First-principles data

crystal, space group, case, method, remark, result
trigonal Sc5Hf6N12 (0001) surface, P-3m1, -, r2SCAN meta-GGA, -, "molecular H2O adsorption energy (DFT, r2SCAN) -0.37 eV"
tetragonal LaPd4As2, P4_2/mnm, -, r2SCAN meta-GGA, -, volumetric mass density 9.50 g/cm³; decomposition energy ΔE_d (compound minus competing phases) -9 meV/atom; atomisation energy per atom 4.55 eV atom⁻¹; density of states at the Fermi energy 0.60 per eV per atom
rhombohedral Pb3MgS4, R-3m, -, r2SCAN+rVV10, -, net spin moment 0.00 Bohr magnetons per atom
monoclinic Zr6N5 (10-1) surface, C2/m, -, r2SCAN meta-GGA, -, work function Φ 2.68 eV
orthorhombic TaMnSi, Pnma, -, r2SCAN meta-GGA, -, volumetric mass density 10.53 g/cm³; decomposition energy ΔE_d (compound minus competing phases) -79 meV/atom; atomisation energy per atom 5.86 eV atom⁻¹; density of states at the Fermi energy 0.25 per eV per atom
monoclinic NiGe(OH)6, P2_1, -, r2SCAN+U, the magnetic order is undecided, max. atomic moment 1.73 μB; J_s 0.00 T; energy of the lowest non-ferromagnetic order relative to the ferromagnetic state 0.0 meV per magnetic atom
monoclinic MgIn2SiO4, Cm, -, r2SCAN meta-GGA, -, net spin moment 0.00 Bohr magnetons per atom
tetragonal KTlBr4, I4mm, -, HSE06 hybrid DFT, -, calculated minimum vertical gap between the valence and conduction bands 2.55 eV
tetragonal Sr4MgCrTi2O12, P4mm, -, "a learned potential, on a structure that the potential relaxed and DFT didn't", -, "MLIP-relaxed volume (no DFT relaxation) 11.77 Å³/atom; energy of formation ΔE_f from a machine-learned interatomic potential at the geometry optimized with that potential rather than DFT -3.035 eV atom⁻¹; machine-learned force field energy above the hull of competing phases (MLFF-optimised geometry, not optimised by DFT) 71 meV/atom"
rhombohedral Sc2Al2C3, R-3m, -, r2SCAN meta-GGA, -, K_0 164 GPa
tetragonal Ag2BeSnS4, I-4, -, r2SCAN meta-GGA, -, formation energy from the elements -0.55 eV atom⁻¹
orthorhombic CsAgHfTe3, Cmcm, -, r2SCANh, -, formation energy from the elements -0.94 eV atom⁻¹
cubic Zr4C3O, Pm-3m, -, r2SCAN meta-GGA, -, calculated E_gap 0.00 eV
monoclinic K3ZnW2O9, P2_1/c, -, r2SCAN+U, -, net spin moment 0.00 Bohr magnetons per atom
GeSiB5, P21/c, (100) surface, r2SCAN meta-GGA, -, E_vac − E_VBM 4.78 eV
monoclinic Rb2Bi4O11, C2/m, -, r2SCAN meta-GGA, -, net spin moment 0.00 Bohr magnetons per atom
LaNi2GeSb, P4/nmm, -, r2SCAN meta-GGA, -, modulus of rigidity (G) 44 GPa; Young's modulus of elasticity 117 GPa
triclinic Cs7CaTe5F23, P-1, -, r2SCANh, -, calculated minimum vertical gap between the valence and conduction bands 2.61 eV; volumetric mass density 4.03 g/cm³; decomposition energy ΔE_d (compound minus competing phases) 127 meV/atom
monoclinic Pt8AlSnGe6 (011) surface, Pm, slab: large, RPBE, -, CO adsorption energy (RPBE) -0.72 eV
SrSc34O3N32, I4/m, -, r2SCAN meta-GGA, -, formation energy from the elements -2.26 eV atom⁻¹
Gd2RuO6, P-3, (10-10) surface, r2SCAN meta-GGA, -, surface energy 1.02 J/m2
trigonal ordered Hf1.5Zr1.5Mo2N3S4Br2F, P3, -, HSE06 hybrid DFT, -, calculated E_gap 2.18 eV
orthorhombic BaZn2N2, Pnma, -, r2SCAN meta-GGA, -, volumetric mass density 6.86 g/cm³; decomposition energy ΔE_d (compound minus competing phases) 154 meV/atom; atomisation energy per atom 3.19 eV atom⁻¹
monoclinic BaPbSe2 (22-1) surface, C2/c, -, r2SCAN meta-GGA, -, surface energy 0.28 J/m2
orthorhombic Zn2Br2ClF, Cmc2_1, -, HSE06 hybrid DFT, -, formation energy from the elements -1.43 eV atom⁻¹
4H(b)-tantalum diselenide, -, -, r2SCAN+D4, the magnetic order is undecided, net spin moment 0.00 Bohr magnetons per atom
tetragonal BaAc4P4S, I4/m, -, r2SCAN meta-GGA, -, K_0 63 GPa
cubic ScCu4Au (111) surface, F-43m, -, r2SCAN meta-GGA, -, surface energy 1.60 J/m2
hexagonal Ge2NbN4, P6_3/mmc, -, r2SCAN meta-GGA, -, volumetric mass density 5.91 g/cm³; atomisation energy per atom 5.23 eV atom⁻¹; density of states at the Fermi energy 0.202 per eV per atom
monoclinic Pd5Hg, Cm, -, DFT-LDA, -, net spin moment 0.00 Bohr magnetons per atom
cubic Ca3PbS4, I4_132, -, r2SCAN+rVV10, -, net spin moment 0.00 Bohr magnetons per atom
tetragonal HfSn2O4 (110) surface, P4_2/mbc, -, r2SCAN+rVV10, -, E_vac − E_VBM 4.71 eV